{"compound": "K2AgP", "space_group": "Cmcm", "system": "holes", "method": "HSE06 + SOC", "highest power factor normalised by the relaxation time at room temperature [×10¹⁰ W/(m K² s)]": 12, "highest power factor normalised by the relaxation time at 600 K [×10¹⁰ W/(m K² s)]": 23, "highest power factor normalised by the relaxation time at 900 K [×10¹⁰ W/(m K² s)]": 32}
{"compound": "TlPd3O4", "space_group": "Fm-3m", "method": "r2SCAN + SOC", "remark": "The undoped crystal's own electrons and holes change the coefficient by 10 μV/K or more up to 10¹⁸ per cm³ at 900 K, and the second set's often at heavier doping and lower temperature too. Those values hang on the gap, and on giving electrons and holes the same relaxation time. r2SCAN usually makes a gap too narrow. HSE06 gives these bands a gap of 1.96 eV", "Seebeck coefficient at zero doping and 600 K with 1/τ(E) ∝ DOS(E) [uV/K]": -576, "Seebeck coefficient at zero doping and 900 K with 1/τ(E) ∝ DOS(E) [uV/K]": -328}